Simulation summary

formula & symmetry & case & functional & result \\
\hline
Cs2LiVF6 & C2/m, no. 12 & - & r2SCAN+U & m(V) 1.52 μB \\
SrHgF5 & C2/c, no. 15 & - & r2SCAN & effective mass of electrons 10.00 m0 \\
Ca2Ni5Zn12 & R-3m, no. 166 & - & r2SCAN & position of the reflectivity dip 480 nm; R_min at the reflectivity dip 53 % \\
SrAu6Ga2 & C2/m, no. 12 & - & r2SCAN & volume-normalized absorption cross section of a small nanosphere in water (400–700 nm) 22 μm²/μm³; volume-normalized absorption cross section of a small nanosphere in water (700–1350 nm) 4.1 μm²/μm³ \\
La8AuSn2 & C2/m, no. 12 & recoil-free γ-ray resonance absorption by tin-119 & r2SCAN & tin isomer shift referenced to SnO2 or CaSnO3 1.84 mm/s; quadrupole splitting (QS) at the Sn site -0.47 mm/s; principal component of the electric field gradient at the tin site 5.44 ×10²¹ V/m²; EFG asymmetry (Sn) 0.46 \\
CaY2VO6 & P1, no. 1 & - & r2SCAN+U & elastic stiffness constant C11 263 GPa; elastic stiffness constant C12 135 GPa; elastic stiffness constant C13 84.0 GPa; elastic stiffness constant C22 251 GPa; elastic stiffness constant C23 82.1 GPa; elastic stiffness constant C33 160 GPa \\
Cs2RbNiBr6 & P-3m1, no. 164 & - & r2SCAN+U+rVV10 & principal component of the electric field gradient at the cesium site 6.27 ×10²¹ V/m²; EFG asymmetry (Cs) 0.00; magnitude of e²qQ/h at the Cs site 0.520 MHz; highest Cs NQR frequency 0.111 MHz; principal component of the electric field gradient at the rubidium site -6.51 ×10²¹ V/m²; EFG asymmetry (Rb) 0.00 \\
MnInCrSe3 & Cmcm, no. 63 & - & r2SCAN+SOC & MCA constant 0.38 MJ/m³; magneto-crystalline anisotropy energy E_MCA 0.16 meV per magnetic atom; spin magnetization μ₀M 0.13 T \\
Nd2Cu(SO4)2(TeO3)2 & P-1, no. 2 & - & r2SCAN & elastic stiffness constant C11 114 GPa; elastic stiffness constant C12 23.0 GPa; elastic stiffness constant C13 40.1 GPa; elastic stiffness constant C22 96.5 GPa; elastic stiffness constant C23 37.7 GPa; elastic stiffness constant C33 80.7 GPa \\
LaIn2 & Fd-3m, no. 227 & - & r2SCAN & ε2^inter(3 eV) 22; ε2^inter(5 eV) 6.0 \\
ordered Hf0.875Zr0.125O2 & I-4m2, no. 119 & - & r2SCAN & principal component of the electric field gradient at the zirconium site 5.90 ×10²¹ V/m²; EFG asymmetry (Zr) 0.00; magnitude of e²qQ/h at the Zr site 25.1 MHz; highest Zr NQR frequency 7.53 MHz \\
Li3NpGe2Se6 & C2/m, no. 12 & - & r2SCAN & heat of formation -1.00 eV atom⁻¹ \\